First-principles data

At the HSE06 level, vanadium (V, which isn't a vacancy) on Hf's site in monoclinic HfO2 (P21/c) (charge -1, spin 1, about C1 symmetry, nucleus: V with 7 O at 2.02 to 2.30 Å, part of the defect and with the most spin) (remark: not checked against measurements) shows a quadrupole coupling constant e²qQ/h for ⁵¹V of -4.88 MHz and a η_Q of 0.84. At the r2SCAN on HSE06 geometries level, a defect pair of a F interstitial and Si-site vanadium in 4H-silicon carbide (No. 186) (4H polytype, charge +1, spin 1/2, on the quasi-cubic site of Si, about C1 symmetry, nucleus: V with 1 F at 1.85 Å, 4 C at 1.91 to 2.14 Å and 3 Si at 2.52 to 2.57 Å, part of the defect and with the most spin) (remark: not checked against measurements; the sign means little, as η is near 1) shows a quadrupole coupling constant e²qQ/h for ⁵¹V of -4.12 MHz.